Simulation summary

crystal & space group & case & functional & lowest Γ-point phonon frequency excluding acoustic modes (imaginary reported as negative) [cm^-1] \\
\hline
ordered In$_{0.6}$Al$_{0.4}$P$_{0.4}$As$_{0.6}$ & Imm2 & +4.5% shear strain between [100] and [001] & HSE & 49.73 \\